Computed values

HSE06 predicts that a N-for-O substitution in InGaZnO4 (P2/m, no. 10) (Ga and Zn ordered in rows, charge 0, spin 1/2, on the O site with 2 Ga and 2 Zn at a mean 2.03 Å, about Cs symmetry, nucleus: O with 1 Ga at 1.95 Å and 3 In at 2.20 to 2.22 Å, 2.83 Å from the atom with the most spin, mean of 2 alike) has a Fermi contact hyperfine coupling a_iso of ¹⁷O of -6.59 MHz, a ¹⁷O dipolar hyperfine coupling T (A∥ = a_iso + 2T) of -4.11 MHz, an e²qQ/h for ¹⁷O of -1.41 MHz, an asymmetry parameter of the electric-field-gradient (EFG) tensor of 0.17, an atomic spin population (Voronoi partitioning) of 0.022 electrons and an atomic s spin population ρs (PAW sphere) of 0.001 electrons.